Calculated properties

the (11-20) 2H-GaP surface (7.8 Å thick film) was studied in MS2, where its electron affinity (EA) equals 3.8 eV. Experiment gives GaP (cubic, F-43m) an electron affinity of 4 eV.
A 2D sheet of CdI2-type SnSe2 (3 ML) was studied in PBE+D3(BJ), where its electron affinity (EA) equals 5.2 eV. In the lab, SnSe2 (P-3m1) shows an electron affinity of 5.18 eV (n-type).